First-principles data

Compound; Symmetry; System; Theory; Result
trigonal SiSb₄Te₇; No. 164; (0001) in-plane biaxial strain of +2.4%; r2SCAN+rVV10; "E(ε) − E(0) 8.534 meV atom⁻¹; mean biaxial stress (tension positive) 1.774 GPa"
monoclinic Zr₄CoSi₄; No. 12; -; HSE06; average DOS within approximately ±0.2 eV of the Fermi level 0.245 states/eV per atom
HfTiCo2Ge4; P4mm; -; MACE-MPA-0 (machine-learned potential); "Voigt–Reuss–Hill shear modulus 67.06 GPa; E_VRH 171.5 GPa; C11 214.3 GPa; C12 95.49 GPa; C13 92.70 GPa; C33 176.9 GPa"
chalcopyrite LiGaSe₂; -; -; r²SCAN; formation energy -1.07 eV per atom
palmierite-type Ba3Nb2O8; R-3m; +1% biaxial strain in the (0001) plane, other dimensions held; PET-OMat-S+D3(BJ) (machine-learned potential); "E(ε) − E(0) 1.423 meV atom⁻¹; mean biaxial stress (tension positive) 1.254 GPa"
monoclinic Hg₂Zn₃Se₃Te₂; No. 8; -; PBEsol; V/N 27.0 A^3/atom
rhombohedral Pt₃Cu₄; No. 160; at 3 GPa; r²SCAN; "unit cell dimension a 2.686 Å; cell parameter along the c axis 44.46 Å; density 15.05 g/cm^3; avg. NN distance r_NN 2.566 Å; min. Cu–1NN distance 2.486 Å; longest Cu–neighbour distance in the first coordination sphere 2.686 Å"
trigonal KAcFeH₆; No. 156; -; HSE06; V/N 11.4 A^3/atom
monoclinic C₇H₄BrNS; No. 4; -; r2SCAN+D3(BJ)-ATM; V/N 12.7 A^3/atom
Sr4Ru2CoNiSi4; Fmm2; -; r²SCAN; average DOS within approximately ±0.4 eV of the Fermi level 0.537 states/eV per atom
monoclinic Pb₃ZrHf₂O₉; No. 8; constrained to the Pb₃ZrTi₂O₉ lattice; PBEsol; hole eff. mass (directional harmonic avg.) 0.488 mₑ
orthorhombic CrPt; No. 51; -; r²SCAN; "unit cell dimension a 4.422 Å; b 2.754 Å; cell parameter along the c axis 4.765 Å; density 14.14 g/cm^3; avg. NN distance r_NN 2.688 Å; min. Pt–1NN distance 2.688 Å"